Simulation summary

With r2SCAN+rVV10, we obtain for triclinic SnSr3BaSeS4 (P1, no. 1) a bulk modulus B of 44 GPa.
Calculations on orthorhombic HfPt2O6 (Pmn2_1, no. 31) with r2SCAN yield a bulk modulus B of 230 GPa.
With r2SCAN, we obtain for GaAl3Se6 (P3) a bulk modulus B of 17 GPa.
With r2SCAN+U, we obtain for trigonal V3Nb6O11 (P-3m1, no. 164) a bulk modulus B of 220 GPa.
With r2SCAN, we obtain for rhombohedral Sn2Mg3 (R-3c, no. 167) a bulk modulus B of 47 GPa.
Calculations on Ga2GeTe (I-42d) with r2SCAN yield a bulk modulus B of 54 GPa.
Calculations on ZnRh2Te4 (Fd-3m) with r2SCAN+rVV10 yield a bulk modulus B of 79 GPa.
With r2SCAN+U, we obtain for monoclinic Nb4Cu2O11 (P2_1, no. 4) a bulk modulus B of 153 GPa.
Calculations on triclinic Mo4BiLu7O24 (P1, no. 1) with r2SCAN+U yield a bulk modulus B of 163 GPa.
Calculations on monoclinic Mn2MgPb2Se3Br4 (C2/m, no. 12) with r2SCAN+U+rVV10 yield a bulk modulus B of 39 GPa.
Calculations on rhombohedral SnRu4Ge3 (R3, no. 146) with r2SCAN yield a bulk modulus B of 178 GPa.
Calculations on monoclinic BiGd3O3 (C2/m, no. 12) with r2SCAN yield a bulk modulus B of 98 GPa.